Ba3SbBO3 [P63/mmc] was studied in PBE, where its volume equals 25.1 Å³/atom.

LaVO3 [R-3c] was studied in PBEsol, where its density equals 6.85 g/cm³ and its states at Fermi level equals 0.51 per eV per atom.

Within r2SCAN+rVV10, Ca$_3$MnO$_4$ [Cmc2$_1$] is found to have a largest atomic moment of 3.85 μB, a magnetisation of 0.00 T and a lead of parallel spins over the best other order of -100.7 meV per magnetic atom.

LuCuMgS$_3$ [Cmcm] was studied in HSEsol, where its volume equals 17.2 Å³/atom.

Within r2SCAN, Ta2W [I4/mmm] is found to have a formation energy of -0.08 eV/atom.

Within r2SCAN, KBe$_2$H$_5$ [C2] is found to have a density of 1.18 g/cm³, an energy above competing phases of -7 meV/atom and a cohesive energy of 2.76 eV/atom.

Sr6CoInSi [Immm] was studied in r2SCAN, where its calculated band gap equals 0.00 eV.

CaPtIn [Pnma] was studied in r2SCAN, where its shear modulus equals 29 GPa and its Young's modulus equals 77 GPa.